First-principles data

Within PBEsol, Al₃Ni₂Ru (space group #123) is found to have an incompressibility of 185 GPa.